r²SCAN with HSE06's shift predicts that a-Ge–Te–Se (25 at.% Ge, 46 at.% Te and 29 at.% Se) (remark: a learned potential made the glass) has a n(1550 nm) of 3.545. r²SCAN+rVV10 predicts that amorphous aluminum yttrium oxide (Al$_{0.8}$Y$_{0.2}$O$_{1.5}$) (remark: a learned potential made the glass) has an ε$_{∞}$ of 3.03 and an ε$_{s}$ of 10.1.